First-principles data

LAK run on La2FeTe (space group #166) finished: average DOS within approximately ±0.2 eV of the Fermi level = 0.390 states/eV per atom, average Fermi velocity = 2.384 10⁵ m/s, spin polarisation in the vicinity of the Fermi level = -44.63 %, highest spin moment of any atom = 2.636 μ_B